DFT results

[optB88-vdW//r²SCAN+rVV10] bare TiN(100) slab, reaction [C6H6N]* + Mo(MeCp)(CO)2(NO) → [C6H6N]Mo(MeCp)(CO)(NO)* + CO (Mo(MeCp)(CO)2(NO) = dicarbonyl(methylcyclopentadienyl)(nitrosyl)molybdenum) at a full inhibitor layer of aniline (bound by aniline → C6H6N* + ½ H2; 4.5 per nm²), cell footprint 1.78 nm² (remark: not checked against measurements; from a constrained structure, not a true saddle; its electronic state is in doubt): ΔE‡ (from the adsorbed state) = 4.30 eV
[transition-state theory on optB88-vdW//r²SCAN+rVV10] amorphous HfO2 with 6.7 OH per nm², reaction Hf(NO3)4 → Hf(NO3)3* + NO3* at a full inhibitor layer of aniline (bound by aniline + OH* → C6H6N* + H2O; 4.2 per nm²), 1.19 nm² cell, gas at 10 Pa (remark: not checked against measurements; a higher saddle may lie on the way; from a constrained structure, not a true saddle; one patch of a glass that a learned potential made; other bonds change too; the product can fall back, so it assumes a further step that takes 1 s; with estimated vibrations): base-10 logarithm of the per-site net rate in s⁻¹ at 150 °C, assuming no competing reactions = -29.5, base-10 logarithm of the per-site net rate in s⁻¹ at 250 °C, assuming no competing reactions = -26.9, base-10 logarithm of the per-site net rate in s⁻¹ at 350 °C, assuming no competing reactions = -25.1
[transition-state theory on optB88-vdW//r²SCAN+rVV10] bare W(110), reaction MoO2(acac)2 → C10H13MoO6* + H* (by C-H scission; MoO2(acac)2 = bis(acetylacetonato)dioxomolybdenum) at a full inhibitor layer of butanethiol (bound by BuSH → C4H9S* + ½ H2; 6.1 per nm²), 1.48 nm² cell, gas at 10 Pa (remark: not checked against measurements; from a constrained structure, not a true saddle; with estimated vibrations): decadic logarithm of the rate coefficient in s⁻¹ for reaction out of the adsorbed state at 250 °C = -51.6
[optB88-vdW//r²SCAN+rVV10] non-crystalline SiO₂ with 4.1 surface OH groups per square nanometer, reaction C4H7O2* + H2 → nPrCOOH + H* at a full inhibitor layer of butanoic acid (bound by nPrCOOH + OH* → C4H7O2* + H2O; 3.4 per nm²), cell footprint 1.45 nm² (remark: r2SCAN+rVV10 missed its lab check on layers' densities and losses; one patch of a glass that a learned potential made; the slab has a lower form): energy change of reaction from isolated reactants to adsorbed products = 0.53 eV, net reaction energy with reactants and products at infinite separation = 1.63 eV, energy cost of desorbing the volatile by-product = 1.10 eV
[transition-state theory on rev-vdW-DF2//r²SCAN+rVV10] clean ruthenium (0001) surface, tris(acetylacetonato)rhodium adsorbed, cell footprint 1.57 nm² (remark: this method missed its lab check on desorption; crowded by its periodic images; the adsorbed molecule has a nearly broken bond): kB T² d ln k_des/dT for molecular desorption at 250 °C = 3.66 eV, log10(k_des/s⁻¹) for molecular desorption at 150 °C = -21.1, log10(k_des/s⁻¹) for molecular desorption at 250 °C = -12.7, log10(k_des/s⁻¹) for molecular desorption at 350 °C = -7.1, log10(k_des/s⁻¹) for molecular desorption at 450 °C = -3.0